TiO$_{2}$/SiO$_{2}$ superlattice (anatase structure, (001) orientation), (m, n) = (2, 1) cation layers, stress σ = 0, space group C2/c by r²SCAN+rVV10 (remark: not checked against measurements) -> mean titanium–ligand distance 1.931 Å, d$_{min}$ of Ti bonds 1.882 Å, effective CN of Ti atoms 5.8, maximum Ti displacement from the ideal position 0.26 Å, mean silicon–ligand distance 1.784 Å, d$_{min}$ of Si bonds 1.722 Å
La/Na-substituted CaTiO$_{3}$ in the perovskite structure (1 Ca-site La and 1 Ca-site Na per 8 f.u.), cell relaxed to zero stress, most favorable configuration found, in space group Pm by r²SCAN+rVV10 (remark: not checked against measurements) -> mean titanium–ligand distance 1.948 Å, d$_{min}$ of Ti bonds 1.870 Å, effective CN of Ti atoms 5.9, maximum Ti displacement from the ideal position 0.10 Å, maximum O displacement from the ideal position 0.47 Å
rutile-type TiO$_{2}$ with 1 Pb and 2 Ta substituted on the Ti sublattice per 16-formula-unit cell, lowest-energy config. found, stress σ = 0, s.g. P1 by r²SCAN+rVV10 (remark: not checked against measurements; the rutile cell can't hold a distortion that may lower it) -> mean titanium–ligand distance 1.955 Å, d$_{min}$ of Ti bonds 1.836 Å, effective CN of Ti atoms 5.7, maximum Ti displacement from the ideal position 0.22 Å, mean tantalum–ligand distance 1.982 Å, d$_{min}$ of Ta bonds 1.925 Å
α-PbO2-type TiO2 with 1 S for O in 16 formula units, stress-free, space group P1 by r²SCAN+rVV10 (remark: not checked against measurements; the α-PbO2-type cell's phonons weren't tested) -> mean titanium–ligand distance 1.941 Å, effective CN of Ti atoms 5.3
rutile TiO2 with 1 Dy for Ti and 1 F for O in 16 formula units, lowest arrangement found, stress-free, space group Cm by r²SCAN+rVV10 (remark: not checked against measurements; the rutile cell can't hold a distortion that may lower it) -> mean titanium–ligand distance 1.947 Å, d$_{min}$ of Ti bonds 1.825 Å, effective CN of Ti atoms 5.7, maximum Ti displacement from the ideal position 0.16 Å, mean dysprosium–ligand distance 2.191 Å, d$_{min}$ of Dy bonds 2.163 Å
rutile TiO2 with 1 C for Ti in 16 formula units, stress-free, space group Cm by r²SCAN+rVV10 (remark: not checked against measurements) -> mean titanium–ligand distance 1.940 Å, d$_{min}$ of Ti bonds 1.757 Å, effective CN of Ti atoms 5.6, maximum Ti displacement from the ideal position 0.18 Å, mean carbon–ligand distance 1.290 Å, d$_{min}$ of C bonds 1.283 Å